## intermetallic HfCu<sub>2</sub>(10-11) slab (No. 191), 20.1 Å thick film
HSEsol results
electronic density of states near the Fermi level (within about 0.2 eV): 0.444 states/eV per atom

## ordered ZrI<sub>0.5</sub>Cl<sub>0.5</sub>Br<sub>2</sub> (No. 38)
DFT-LDA results
remark: doubtful: the cells may differ in a second way, such as a distortion that only some of them made, so their differences needn't come from the stated change
theoretical band-gap energy: 0.0 eV

## tantalum tungsten molybdenum phosphide Ta<sub>3</sub>W<sub>2</sub>Mo<sub>3</sub>P<sub>8</sub> (No. 6), neutral W<sub>Ta</sub> defect (site 2 of 3), 32 atoms per supercell
GGA-PBEsol results
electronic density of states near the Fermi level (within about 0.4 eV): 0.403 states/eV per atom

## Mo3Al8 (C2/m), (100) surface, 9.0 Å film
r²SCAN+SOC results
electronic density of states near the Fermi level (within about 0.2 eV): 0.521 states/eV per atom